When As on Ga's site in zinc-blende GaAs (F-43m) (net spin 1 μB at charge +1 and 0 μB at charge 0) is calculated with DD-r2SCAN (remark: this level is far from its measurements), the ΔQ (+1/0) is 1.56 amu^½ Å and the peak atomic displacement for the +1/0 charge-state pair is 0.06 Å.